Simulation summary

According to PBEsol ΔSCF on r²SCAN+rVV10 geometries, an N atom (in C12H29N3Ta; bonded to 2 C and Ta; one of 2 alike) of reacted Ta(NtBu)(NEt2)3 (split into C12H29N3Ta (on Si) and C4H10N (on Si)) on bare Si(100), with buckled dimers (p(2×2)) (coverage 0.42 per nm²) (remark: not checked against measurements; other products may be lower) has a core-level nitrogen 1s binding-energy shift relative to N bonded to 2 C and Ta in gaseous Ta(NtBu)(NEt2)3 of 0.73 eV.
According to PBEsol on r²SCAN+rVV10 geometries, a ferroelectric Pca2_1 Hf$_{0.5}$Zr$_{0.5}$O$_2$(001) film sandwiched between Ti-terminated TiN(111) electrodes under short-circuit conditions (8-cation-plane film, ordered alloy, TiN (rock salt) strained in-plane to the film, abrupt interfaces, single domain, P referenced to cubic fluorite, Mo replacing the metal in the electrode's interfacial plane at the top interface, P pointing toward the top interface) (remark: not checked against measurements; the reference film became distorted at an interface) has a ΔΦ$_{Bn}$ at the top interface vs. the unmodified interface of 1.38 eV.
According to r2SCAN meta-GGA, Zn at the Σ3 symmetric tilt GB (coherent twin, plane (112), axis [1-10]) in bcc W (on W sites, solute coverage 8.13 atoms/nm²) has a shortest Zn–W interatomic distance of 2.65 Å, a shortest Zn–Zn interatomic distance of 2.74 Å, a q$_{Bader}$(Zn solute) of -0.03 e and an expansion normal to the boundary relative to the clean boundary of -0.11 Å.
According to rev-vdW-DF2//r²SCAN+rVV10, the etch reaction Fe(s) + 2 HCl(g) + 2 PMe3(g) → FeCl2(PMe3)2(g) + H2(g) of Fe bulk (Im-3m) (remark: only r2SCAN+rVV10 has a lab check's verdict) has an overall energy of reaction per atom etched of -1.59 eV.
According to r²SCAN-D4/SMD//B3LYP-D4, HF-induced splitting of SiF$_3$-NHSi(CH$_3$)$_3$ (SiCN model cluster) at its Si–N bond under aqueous conditions (explicit solvation by 3 further H2O, 1 mol dm⁻³ etchant, by an associative mechanism) (remark: this method missed its lab check; the change with temperature is unreliable; ωB97M-V's Si-N barriers are far below those from measured etch rates) has a log10 of the per-bond transition state theory rate in s⁻¹ at 80 °C in 1 M etchant of 3.6.
At the PBEsol ΔSCF on r²SCAN geometries level, a Ti atom (bonded to 3 N at 2.09 to 2.13 Å and 2 O at 2.11 to 2.27 Å; bonded to the added O; in the electrode's outer plane that the polarization points towards) at interstitial O (1.4 Å outside the electrode's outer plane that the polarization points towards) in a stack of TiN(111)/Hf$_{0.5}$Zr$_{0.5}$O$_2$/TiN(111) heterostructure with an orthorhombic Hf$_{0.5}$Zr$_{0.5}$O$_2$ layer (remark: atoms' shifts narrowly missed their lab check; one small model of the interface; the stack's own moments are left out) shows a Ti 2p3/2 core-electron binding energy (CEBE) from the Fermi level, with one-line calibration to experiment of 455.18 eV, a ΔBE of Ti 2p (reference: mean line inside the electrode, defect absent) of -0.38 eV, a Ti 2p core-level shift in the initial-state approximation, relative to the average for atoms inside the electrode in the absence of the defect of -0.38 eV and a Ti 2p final-state shift vs. the mean peak position in the electrode interior in the absence of the defect of 0.00 eV.
According to optB86b-vdW on r²SCAN geometries, Ir on B's site in HfB2 (P6/mmm) (rich limits set by the pure elements or spontaneous vacancies, ignoring other compounds) (remark: not checked against measurements; may not be converged with the cell's size) has an Ir impurity formation energy in the Hf-rich limit, referenced to bulk Ir of 3.32 eV and an Ir impurity formation energy in the B-rich limit, referenced to bulk Ir of 4.89 eV.
At the optB88-vdW//rev-vdW-DF2 level, the reaction Ru(Me-amd)2(CO)2* → Ru(Me-amd)2(CO)* + CO* on Al-terminated RuAl(100) precovered with 2.5 CH3 per nm² (1.61 nm² cell, Me-amd: N,N'-dimethylacetamidinate) (remark: the same calculation in rev-vdW-DF2 missed its lab check on clean surfaces' barriers; the barrier may be far too high, as the path may not begin at the reactant's lowest pose; the saddle has no imaginary mode on a rigid slab; DFT didn't follow the whole path) shows an activation energy from the adsorbed reactant of 1.27 eV and a ΔE$_{TS}$ relative to the clean surface (gas-phase reference for both) of -0.41 eV.
According to r²SCAN on HSE06 geometries, a Ge-on-Zr substitution complexed with an O vacancy defect in monoclinic ZrO$_2$ (No. 14) (charge -1, spin 1/2, on the O site with 3 Zr at a mean 2.09 Å, about C1 symmetry, nucleus: O with 3 Zr at 2.07 to 2.16 Å, 2.93 Å from the atom with the most spin) has a nuclear quadrupole coupling constant of ¹⁷O of 0.75 MHz and a Voronoi atomic spin population ρ of 0.025 electrons.
According to HSE06 hybrid DFT, a B-on-Si substitution complexed with a Mg-on-Si substitution in β-Si$_3$N$_4$ (charge -2, spin 1/2, about Cs symmetry, nucleus: Si with 4 N at 1.73 to 1.77 Å, 3.19 Å from the atom with the most spin, mean of 2 alike) has a Voronoi atomic spin population ρ of 0.000 electrons and a d-orbital spin population in the atom's PAW sphere of 0.001 electrons.
According to optB88-vdW//rev-vdW-DF2, Ni(tmeda)Cl2* + AlCl3* → Ni(tmeda)Cl* + AlCl4* on Al-terminated NiAl(100) (tmeda: tetramethylethylenediamine) (remark: the same calculation in rev-vdW-DF2 missed its lab check) has a transition-state energy relative to the separately adsorbed reactants of 0.23 eV.
At the DFT-LDA level, HfO$_2$ (polar orthorhombic Pca2₁) doped with Lu on 6.25% of the cation sublattice and charge-balanced by vacancies on 1.56% of O sites (0% biaxial strain relative to the polar phase's (001) plane, lowest-energy orientation for this phase, one Hf$_{30}$Lu$_2$O$_{63}$ SQS cell) (remark: not checked against measurements) shows a short lattice constant of the pseudocubic cell of 4.987 Å, an intermediate edge length of the pseudocubic cell of 5.021 Å and a largest pseudocubic lattice parameter of 5.188 Å.